Computed values

Formula, Space group, Case, Functional, Remark, Separation of the scandium–nitrogen neighbours most extended by the load at 25% applied tensile strain [Å], Separation of the scandium–nitrogen neighbours most extended by the load at 27.5% applied tensile strain [Å], Separation of the scandium–nitrogen neighbours most extended by the load at 30% applied tensile strain [Å], Separation of the scandium–nitrogen neighbours most extended by the load at 32.5% applied tensile strain [Å], Separation of the scandium–nitrogen neighbours most extended by the load at 35% applied tensile strain [Å], Separation of the scandium–nitrogen neighbours most extended by the load at 37.5% applied tensile strain [Å]
cubic ScN, Fm-3m, "in tension along [111], other stresses relaxed", DFT-r2SCAN, past the first instability in r2SCAN, 2.436, 2.461, 2.486, 2.510, 2.534, 2.558